triclinic Au1 Ge12 P3 Si16 (#1); DFT-r2SCAN; compression modulus: 85 GPa
tetragonal Ga2 Pt9 Zr1 (#123); DFT-r2SCAN; ωp: 3.48 eV; √⟨v_F²⟩: 3.45 ×10⁵ m/s; ρ0λ product: 15.5 ×10⁻¹⁶ Ω m²; smallest intraband plasma frequency: 3.35 eV; Drude plasma energy (maximum over directions): 3.54 eV; ρ0λ along the best axis: 14.7 ×10⁻¹⁶ Ω m²
tetragonal C1 La2 Ru1 Zn1 (#123); DFT-r2SCAN; ωp: 3.86 eV; √⟨v_F²⟩: 5.47 ×10⁵ m/s; ρ0λ product: 19.1 ×10⁻¹⁶ Ω m²; smallest intraband plasma frequency: 3.77 eV; Drude plasma energy (maximum over directions): 4.04 eV; ρ0λ along the best axis: 18.8 ×10⁻¹⁶ Ω m²
cubic Ni2 Pd1 S4 (#227); DFT-r2SCAN (remark: metallic, and in good metals electrons carry most of the heat); B/G: 3.55; longitudinal sound velocity vL: 5.58 km/s; shear wave velocity: 2.52 km/s; average acoustic velocity: 2.85 km/s; Debye temperature (ΘD): 337 K; minimum lattice thermal conductivity κ_min: 0.93 W m-1 K-1
Sr2Ni2Cu15 (R-3m); DFT-r2SCAN; real part of the dielectric function at 633 nm: -10; imaginary part of the dielectric constant at a wavelength of 633 nm: 16
tetragonal Co1 Mg6 O8 Zn1 (#123); DFT-r2SCAN; TN: 171 K; T_MFA: 352 K; ΘCW: -339 K; bandwidth of spin-wave excitations: 65 meV; maximum magnon velocity: 29 km/s; magnon velocity (minimum): 4.4 km/s
tetragonal Ga4 Ni3 Pt1 Y2 (#115); DFT-r2SCAN; real part of the dielectric function at 633 nm: -5.0; imaginary part of the dielectric constant at a wavelength of 633 nm: 13
monoclinic Cs3 Na1 Se6 U2 (#12); r2SCAN+rVV10; average volume per atom: 33.0 A^3/atom
orthorhombic Ce1 Mg2 N4 Ti1 (#31); DFT-r2SCAN; average volume per atom: 13.5 A^3/atom
rhombohedral Au1 Ni1 O2 (#166); r2SCAN+U; average volume per atom: 11.6 A^3/atom
monoclinic Pd5 Si1 (#12); DFT-r2SCAN; imaginary dielectric function ε2 (interband only) at 0.5 eV: 81; imaginary dielectric function ε2 (interband only) at 0.75 eV: 63; imaginary dielectric function ε2 (interband only) at 1 eV: 48; imaginary dielectric function ε2 (interband only) at 1.25 eV: 36; imaginary dielectric function ε2 (interband only) at 1.5 eV: 30; imaginary dielectric function ε2 (interband only) at 2 eV: 19
Rb2Eu(CO3)2 (R-3m); DFT-r2SCAN; n(Rb 4p) per atom summed over filled states: 6.0; centre of gravity of the occupied Rb 4p states with respect to the top of the valence band: -13.42 eV; n(Eu 5d) per atom summed over filled states: 0.8; centre of gravity of the occupied Eu 5d states with respect to the top of the valence band: -7.78 eV; n(Eu 4f) per atom summed over filled states: 7.0; centre of gravity of the occupied Eu 4f states with respect to the top of the valence band: -0.09 eV